harmonic transition-state theory on optB88-vdW//rev-vdW-DF2 predicts that decomposition of SiH3N(CH3)2* to N(CH3)2* + SiH3* on t-MoSi2(112) with Si termination and a precoverage of 5.6 I/nm² (slab area 1.24 × 10⁻¹⁴ cm² per cell) (remark: the same calculation in rev-vdW-DF2 missed its lab check on clean surfaces' barriers; the surface itself rearranges; the layer rearranges into a higher form than its reference, and a lower one may exist; the search may have missed a lower arrangement of the layer; may be too fast, as any rise to the separated fragments isn't counted) has a base-10 logarithm of the forward reaction rate constant in s⁻¹ at 200 °C of -1.4, a base-10 logarithm of the forward reaction rate constant in s⁻¹ at 300 °C of 1.1, a base-10 logarithm of the forward reaction rate constant in s⁻¹ at 400 °C of 2.8 and a log₁₀ of the reaction probability per gas-surface collision at 300 °C, without blocking by the layer of -15.0.
r²SCAN+rVV10 gives a surface Mo atom (bonded to O and 10 Mo, and to F and Cl of the adsorbate; 1.1 Å below the adsorbate-free surface's top heavy atom; one of 2 alike) beside reacted ClF3 (split into Cl (on Mo) and 3 × F (on Mo)) on Mo(110)-(2×1) with 0.5 ML of O in threefold hollow sites (adsorbed at a surface density of 0.89 × 10¹⁴ per cm²) (remark: other products may be lower) a r(Mo-O) of 2.02 Å, a smallest bonded Mo–Mo distance of 2.67 Å, a longest Mo–Mo bond length of 3.22 Å, a d(Mo–F_ads) of 2.23 Å and a d(Mo–Cl_ads) of 2.52 Å.
binary-encounter-Bethe (BEB) theory on Hartree-Fock orbitals with an ωB97M-V threshold predicts that gaseous Cr(CO)4(NCMe) (name: (acetonitrile)tetracarbonylchromium) (remark: not checked against measurements; its ionization threshold is unsure) has a peak total electron-impact ionisation cross-section of 20.8 Å² and a peak position of the electron-impact ionization cross section of 92 eV.
r2SCAN predicts that an O atom (bonded to 4 Zn; 3.43 Å from the defect) at an O vacancy with one H 2.8 Å away (charge -1; as H on metal; the missing O was bonded to 2 Ga and 1 Zn; the metals nearest to the vacant site are Ga at 1.5 Å, Zn at 1.9 Å, Ga at 2.1 Å, Zn at 3.3 Å and Ga at 3.4 Å) in Ga-Zn-O in the amorphous phase (Ga:Zn at. ratio 1:1) (remark: such values missed their lab check; a learned potential made the glass; metals trap two of the electrons) has an electric quadrupole coupling constant C_Q of the O-17 nucleus of 1.99 MHz and a quadrupole asymmetry parameter η of 0.50.
one-shot HSE06 on r²SCAN+rVV10 orbitals and geometries predicts that a free-standing θ-Al2O3(-201) slab (C2/m) with 6 cation layers (orientation referred to a 11.8 Å × 2.9 Å × 5.6 Å cell, 2×1 periodic cell, after adsorption of 2 H2O per 41 Å² on each face) (remark: this method missed its lab check; sensitive to the arrangement of H; the k-mesh can miss a band edge) has an IP (bulk VBM, average of both sides) of 8.88 eV.
HSE06 on r²SCAN geometries gives an added molybdenum atom in amorphous SiO2 of low density (E_F = E_g/2 above the VBM) (remark: not checked against measurements; the glass is a bond-switching model; a higher charge may be more stable) a stable charge state q of 1 e.
LAK on r²SCAN geometries gives a Ga atom (bonded to 4 O; 2.34 Å from the defect) at interstitial H (charge +1; as a hydroxyl; nearest metals Ga at 2.3 Å, In at 2.6 Å, In at 2.7 Å, In at 2.9 Å and In at 2.9 Å) in a-InGaZnO (In:Ga:Zn = 2:3:1) (remark: such values missed their lab check; a learned potential made the glass) a NQCC C_Q for Ga-71 of 18.9 MHz.
r²SCAN+rVV10 gives (In, Ta) co-doped rutile TiO2 with 1 In and 1 Ta on Ti sites in 16 formula units (lowest-energy configuration found, relaxed to zero stress, space group Cm) (remark: not checked against measurements; the rutile cell can't hold a distortion that may lower it) an ECoN(In) of 6, a greatest distance of any In atom from its ideal site of 0.02 Å, an average length of the bonds to tantalum of 1.976 Å, a shortest bond distance involving tantalum of 1.938 Å, an ECoN(Ta) of 6 and a greatest distance of any Ta atom from its ideal site of 0.01 Å.
PBEsol predicts that F guest atoms at the symmetric (11-24)[1-100] tilt boundary of hcp Ru (segregant areal density 1.55 nm^-2) (remark: the same calculation in r2SCAN missed its lab check) has a lowest segregation energy E_seg,min with respect to the most stable solute site in bulk Ru (negative if bound) of -1.96 eV.
r2SCAN gives an O atom (bonded to 1 In and 2 Ga; 2.34 Å from the defect) at interstitial H (charge -1; as H on metal; nearest metals Ga at 1.7 Å, In at 1.9 Å, Zn at 2.8 Å, Zn at 2.9 Å and Zn at 3.2 Å) in a-InGaZnO (In:Ga:Zn = 1:1:2) (remark: such values missed their lab check; a learned potential made the glass; usually not the lowest form at this charge) an electric quadrupole coupling constant C_Q of the O-17 nucleus of 5.82 MHz and a quadrupole asymmetry parameter η of 0.21.
rev-vdW-DF2 gives a bilayer of HfSSe (Se-Hf-S from the bottom) on HfSSe (S-Hf-Se from the bottom) in AbC AbC stacking (stacking order: bottom → top, anions: uppercase) (remark: not checked against measurements) a calculated band-gap energy of 0.6 eV.
PBEsol ΔSCF on r²SCAN+rVV10 geometries predicts that a C atom (in C2H6Ga; bonded to 3 H and Ga; one of 2 alike) of the adsorbed product of the step Ge-H* + GaMe3 → Ge-GaMe2* + CH4 on Ge(100)-(2×1), with one H on each dimer atom (coverage 0.78 per nm²) (remark: its lab check passed, but had no case like this; the product may have lower forms) has a C 1s core-level binding energy (CLBE, from the surface's pre-adsorption vacuum level, aligned to one measured peak) of 288.45 eV.
rev-vdW-DF2 gives an ordered monolayer of the alkyne C20H38 (R-C≡CH → RCC* + ½ H2, R = octadecyl) on clean (100) facet of TiN (3.2 molecules per square nanometre, with 2 in the computational cell) (remark: this kind of calculation missed its lab check; such tilts were far too large) an average angle between the molecular tails and the surface normal of 56.5 deg.
PBEsol ΔSCF on HSE06 geometries predicts that an added Sn atom (bonded to 3 O at 2.07 to 2.28 Å; 0.8 Å into the amorphous InGa3Zn2O8 from the interface) at Sn on Ga's site with added H (charge 0; 1.1 Å into the amorphous InGa3Zn2O8 from the interface) in a stack of Al2O3 on InGa3Zn2O8 (both amorphous) (remark: atoms' shifts narrowly missed their lab check; one small model of the interface) has a Sn 3d5/2 BE vs. amorphous InGa3Zn2O8 VBM (calibrated to one measured line) of 484.69 eV.
HSE06 gives the C_O-La_Hf associate in baddeleyite-type hafnia (O sublattice position coordinated by 3 Hf atoms, mean separation 2.08 Å, total spin magnetization 1 μB (charge state +2), 2 μB (charge state +1), metastable state of the +2 defect) (remark: it has rearranged away from the named sites; one charge is never the lowest (negative U); such values missed their lab check) an emission FWHM at 0 K for electron capture in charge state +2 of 0.59 eV.
HSE06 on r²SCAN geometries predicts that an O atom (bonded to 3 Ga; 3.39 Å from the defect) at interstitial H (charge +1; as a hydroxyl; nearest metals Ga at 2.3 Å, Ga at 2.5 Å, In at 2.8 Å, Ga at 2.8 Å and In at 3.3 Å) in In-Ga-O in the amorphous phase (In:Ga at. ratio 1:5) (remark: such values missed their lab check; a learned potential made the glass; includes a lasting rearrangement of the glass) has an electric quadrupole coupling constant C_Q of the O-17 nucleus of 4.18 MHz.
r²SCAN molecular dynamics predicts that one impact of a neutral 50 eV Ar atom on 1L-MoS2 (75° off normal, 0 K slab, initial line of flight 1.18 and 0.63 Å from two outermost-layer S atoms) (remark: one trajectory, not a mean) has a kinetic energy of the retained atoms at the end of the 227 fs run of 2.35 eV, a rise in the system's potential energy when the run ends at 227 fs of 2.31 eV and a time-integrated power lost through damping to the surrounding solid at the end of the 227 fs trajectory of 0.53 eV.
r2SCAN predicts that vanadium in an interstitial position in tetragonal N3Ta4 in I4/mmm (vacancy-ordered B1 superstructure) has a net Bader charge of vanadium of 0.45 e, a V magnetic moment of 0 μ_B, a defect relaxation volume of 14.3 Å3, a minimum V-N distance of 2.18 Å and a minimum V-Ta distance of 2.27 Å.
PBEsol on r²SCAN geometries gives Nb migration by the vacancy mechanism in Zr in P63/mmc (on Zr's site, paired with a vacancy of Zr) (remark: the same calculation in r2SCAN missed its lab check on differences between solutes) an intrinsic diffusion activation energy (equilibrium vacancies) of 2.71 eV and a Q at fixed vacancy concentration of 0.53 eV.
ωB97X-D3(BJ) predicts that the gas-phase reaction Hf(MeCp)2(CH3)2 + cyclo[OSiH2OSiH2] → Hf(OSiH2OSiH2(cyclo[C(CH3)CHCHCHCH]))(MeCp)(CH3)2 (second reactant: a molecular model of a siloxane ring of two Si; surface modeled: silica) has a ΔS‡ (298 K, 1 bar, singlet path, vs. separated reactants) of -181.9 J/(mol K) and a ZPVE term in the enthalpy barrier for the singlet channel with respect to infinitely separated reactants of 1.9 kJ/mol.
binary-encounter-Bethe (BEB) theory on G0W0 levels//ωB97X-D3(BJ) gives gaseous Mo(MeCp)(NO) (name: (methylcyclopentadienyl)(nitrosyl)molybdenum) (remark: not checked against measurements; a ground state's spin is unsure) an electron-impact TICS at 50 eV of 24.0 Å², an electron-impact TICS at 70 eV of 25.2 Å², an electron-impact TICS at 100 eV of 24.5 Å², an electron-impact TICS at 200 eV of 19.4 Å², an electron-impact TICS at 500 eV of 11.5 Å² and an electron-impact TICS at 1000 eV of 6.95 Å².
rev-vdW-DF2//r²SCAN+rVV10 predicts that the reaction CH4(g) + H* → CH3* + H2(g) (exchange with a surface group; the two bonds swap partners) at a surface Si atom on H-covered 3C-SiC(001)-2×1 (1.52 nm² cell) (remark: not checked against measurements) has a barrier height referenced to the adsorbed state of 3.25 eV, a saddle-point energy relative to the separated reactants of 3.14 eV, a reverse activation energy from the adsorbed products of 2.87 eV and an overall activation energy, largest rise from any state to a later one, with desorption included of 3.25 eV.
r²SCAN+rVV10 gives the reaction Ca-O + NH3 → Ca-NH2 + H-O of one molecule with one Ca-O bond in CaMgSi2O6 in non-crystalline form (at one 2.38 Å bond picked for a low transition state, with the attacked Ca bonded to 5 O, and the leaving O to 1 Si and 3 Ca at angles of 112°, 118° and 136° to the bond, in the product) (remark: a learned potential made the glass; other bonds change too) a net Bader charge of the calcium atom under attack of 1.61 e, a leaving O Bader charge of -1.51 e, a Bader charge q of the N from the incoming molecule of -1.48 e and a Bader charge on the transferred H atom of 0.67 e.
r²SCAN+rVV10 predicts that a C atom (bonded to 3 H and Ga; one of 3 alike) of intact adsorbed GaMe3 on amorphous Si3N4 (F: 4.3 nm⁻², NH: 4.3 nm⁻²) (adsorbed at a surface density of 0.86 × 10¹⁴ per cm²) (remark: one small patch, and a learned potential made the glass; the surface is metastable, as it has a lower form) has a shortest C–H bond length of 1.09 Å, a maximum bond distance r_max(C–H) of 1.10 Å, a r(C-Ga) of 1.98 Å and a height z (z = 0 at the top heavy atom of the adsorbate-free surface) of 1.6 Å.